formula, symmetry, functional, result
GaZnAu6, P-1, r²SCAN, maximum ρλ over the transport axes 13.8 ×10⁻¹⁶ Ω m²
SnCs2Te4, Pnma, r2SCAN+rVV10, cell volume per atom 41.5 A^3/atom
C8H6BrIN2O3, P-1, r2SCAN+rVV10, C44 4.1 GPa; C55 5.8 GPa; C66 18.4 GPa; C14 -1.9 GPa; C15 1.8 GPa; C16 -10.3 GPa
ZnAuFe, P4/nmm, r²SCAN, 3d orbital population per Fe atom (occupied states) 6.8; mean energy of the filled iron 3d states measured from the Fermi level -2.65 eV; 5d orbital population per Au atom (occupied states) 9.8; mean energy of the filled gold 5d states measured from the Fermi level -4.74 eV; 3d orbital population per Zn atom (occupied states) 10; mean energy of the filled zinc 3d states measured from the Fermi level -7.64 eV
InYLa6, P4/mmm, r²SCAN, cell volume per atom 35.1 A^3/atom
HfFePtAl, F-43m, r²SCAN, Hf 5d projected DOS at the Fermi level (states/eV per Hf atom) 0.29; Fe 3d projected DOS at the Fermi level (states/eV per Fe atom) 0.62; Pt 5d projected DOS at the Fermi level (states/eV per Pt atom) 0.15; Al 3p projected DOS at the Fermi level (states/eV per Al atom) 0.15
Au4CuMg2Ca, R-3m, r²SCAN, C11 131 GPa; C12 65.1 GPa; C13 51.2 GPa; C33 62.2 GPa; C44 20.1 GPa; C14 -15.7 GPa
Rh4LaBa, F-43m, r²SCAN, ΔE_f -0.44 eV per atom
ScMgLiBr6, P-31c, r2SCAN+rVV10, energy offset between the first and second valence bands 0.08 eV
Mn2Fe2IrPtAl2, P-4m2, r²SCAN, unscreened Drude plasma energy 2.94 eV; lowest plasmon energy ħω_pl 18.33 eV; solar absorptance α_s (opaque) 45 %; luminous transmittance of a 10 nm thick film 19 %; average interband contribution to Im(ε) in the 800–2500 nm range 33
BaLaGaO4, P212121, r2SCAN shifted to the HSE06 gap, "E_onset (direct absorption, α = 1/μm) 5.73 eV; calculated absorption onset energy minus bandgap 0.07 eV; E_onset (direct absorption, α = 10/μm) 6.27 eV; α_direct at λ = 589 nm 0.00 per μm; ideal solar conversion efficiency of a 0.5 micron thick PV cell without phonon-assisted absorption 0.0 %"
Ga3Cu4PdCa2, P-4m2, r²SCAN, interband contribution to ε_2 at 3 eV 5.5; interband contribution to ε_2 at 5 eV 5.4
Pt9HfY2, P4/mmm, r²SCAN, Re(ε) at 633 nm 26; imaginary relative permittivity (2nk) at 633 nm 28
Y5Rh2Te, I4/mcm, r²SCAN, wavelength at the reflectance minimum 400 nm; reflectance at the dip 42 %
RhSr2Si, Amm2, r²SCAN, V_zz(Rh) -4.03 ×10²¹ V/m²; η of the EFG at Rh 0.07; V_zz(Si) -2.06 ×10²¹ V/m²; η of the EFG at Si 0.94
SnCdSbP, Cc, HSE, calculated band gap 0.59 eV